Compound & Symmetry & System & Theory & Remark & Energy relative to the C2 order [meV/atom] \\
\hline
Mg2Ge2P3As & Amm2 & P1 order with 50% unlike pairs & SOGGA & doubtful: it includes the strain energy of another functional's geometry & 120.9 \\
Zn$_{2}$Si$_{2}$PSb$_{2}$As & P1, no. 1 & P1 ordering, 50% unlike pairs & HSE06 & - & -2.459 \\
Al$_{4}$Cu$_{2}$WNb & C222, no. 21 & C222-type ordering & r2SCAN+SOC & doubtful: it includes the strain energy of another functional's geometry & 1.070 \\
Cu$_{2}$PbSr$_{3}$O$_{6}$ & P$\bar{1}$, no. 2 & P$\bar{1}$ ordering, 44% unlike pairs & SCAN+rVV10 & doubtful: it includes the strain energy of another functional's geometry & 2.874 \\